ordered Sn0.75Ge0.25O (space group P21) (-3% biaxial strain in the (010) plane, other dimensions held) was studied in HSE06@PBE, where its theoretical bandgap equals 2.08 eV.
Within PBE0, CdHgSSe (space group P3m1) is found to have a theoretical bandgap of 1.46 eV.
Within GGA-PBE, AlGa2P3 (space group P3m1) (+1.2% uniaxial strain along [1-100]) is found to have a theoretical bandgap of 1.60 eV.
MoSeTe (space group P-3m1) (+3% biaxial strain in the (0001) plane, other dimensions held) was studied in GW (G0W0@PBE) (remark: doubtful), where its theoretical bandgap equals 0.68 eV.
As4GaP4Sb7 (space group Pmm2) was studied in HSE06 hybrid DFT, where its theoretical bandgap equals 0.00 eV.
scheelite-type hafnium germanate (-1.5% uniaxial strain along [100], other dimensions held) was studied in GGA-PBE, where its theoretical bandgap equals 4.15 eV.
Y3Sc2GaN6 (space group P3m1) (+1.6% biaxial strain in the (11-20) plane) was studied in GGA-PBEsol, where its theoretical bandgap equals 0.25 eV.
Within HSE06@PBE, ditantalum pentoxide (Ta2O5) (space group I4/mmm) (at 1.5 GPa) is found to have a theoretical bandgap of 3.47 eV. As measured, Ta2O5 (phase not stated) at ambient pressure has a band gap of 3.9 eV.
niningerite (magnesium monosulfide) was studied in HSE06@PBE, where its theoretical bandgap equals 3.83 eV.
ilmenite-type magnesium metastannate was studied in GW (G0W0@PBE), where its theoretical bandgap equals 4.82 eV. Experiment gives MgSnO3 (phase not stated) an optical gap of 3.38 eV (film, direct allowed, spray-deposited from 1:1 Mg:Sn solution, annealed at 500 C, Tauc plot).
Within PBE+D3, Bi4IO4P (space group C2/m) (-1% biaxial strain in the (010) plane) is found to have a theoretical bandgap of 0.15 eV.
ordered Sc0.5Al0.5N (space group C2/m) was studied in HSEsol, where its theoretical bandgap equals 1.83 eV.